[DFT-r2SCAN] InGaZnO4 in the amorphous phase, Ga atom (bonded to 4 O; to 5 O without the defect; 2.86 Å from the defect) at an O vacancy holding two H (charge 0; as two H on metals; the missing O was bonded to 1 Ga and 3 Zn; nearest metals Zn at 1.7 Å, Zn at 1.9 Å, Zn at 2.5 Å, Ga at 3.1 Å and In at 3.4 Å) (remark: such values missed their lab check; a learned potential made the glass): ⁷¹Ga NMR quadrupolar coupling parameter C_Q = -24.2 MHz, ηQ = 0.80